{"formula": "hydroxylated anatase TiO2(001) surface (4.7 terminal OH/nm²)", "case": "surface Ti atom (bonded to 6 O; 1.5 Å below the adsorbate-free surface's top heavy atom) beside intact adsorbed HfI4, θ = 0.78 nm⁻²", "xc": "r2SCAN ΔSCF on r2SCAN+rVV10 geometries", "remark": "its lab check passed, but had no case like this; the real surface's full reconstruction is left out; its calibration, in a metal, may not carry over; less sure, as electrons probably drifted into a level that the hole pulls down; less sure for a transition metal in a compound", "core-level Ti 2p3/2 binding energy (from the vacuum level of the adsorbate-free surface, calibrated to one measured line) [eV]": 463.64}